formula	symmetry	theory	absorption cross section per unit volume of a small sphere in water from 400 to 700 nm [μm²/μm³]	absorption cross section per unit volume of a small sphere in water from 700 to 1350 nm [μm²/μm³]
Pt₆RhTi₂	C2/m, no. 12	r2SCAN	8.3	3.0